Simulation summary

HgCdAsBr (Pmma) | r2SCAN+rVV10 | shortest Hg–As bond length 2.50 Å | shortest Cd–As bond length 2.59 Å | shortest Cd–Br bond length 2.71 Å
Ba3SrZn2W2O12 (R3m), Li_Sr | HSE06 | trap level E_t − E_v (+/-) 0.89 eV | trap depth E_c − E_t (+/-) 3.59 eV